DFT results

r2SCAN+rVV10 run on 2D SnTe (monolayer, SnS prototype), at -2% biaxial strain, in a form that is relaxed from a start with the two planes slid opposite ways, and the metals close together between the chalcogens, on the polar form's lattice (remark: not checked against measurements) finished: total energy with respect to the polar structure = 129.18 meV per 4-atom cell